DFT results

PBEsol predicts that rhombohedral intermetallic Co2NiPt2 (R3m) (remark: without LO-TO splitting) has a highest zone-center phonon frequency of 228 cm⁻¹. r²SCAN gives rhombohedral ScLuC3N6 (R3) a median energy of the optical transitions of 6.713 eV. HSE06 predicts that cubic intermetallic TiGa3 (Pm-3m) has a density of states within about 0.2 eV of the Fermi level of 0.489 states/eV per atom and a mean Fermi velocity of 6.174 10⁵ m/s. SCAN gives YAuO2 (P63/mmc) a volume of 16.4 Å³ per atom. LDA+U predicts that monoclinic yttrium copper oxide Y4CuO7 (C2/m) has a calculated band gap of 0.00 eV. PBEsol predicts that tetragonal intermetallic Mn3Co4Ga (P4/mmm) has a density of 8.780 g/cm³, a mean distance to the nearest neighbour of 2.422 Å, a lattice constant a of 3.966 Å, a lattice constant c of 5.655 Å and a mean distance from the Mn site to its 8 nearest neighbours of 2.426 Å. PBEsol gives orthorhombic cobalt platinum oxide CoPtO3 (Cmmm) a volume of 10.4 Å³ per atom. PBEsol gives cubic iron cobalt gallium silicide Fe4Co8Ga3Si (Pm-3m) a volume of 11.1 Å³ per atom.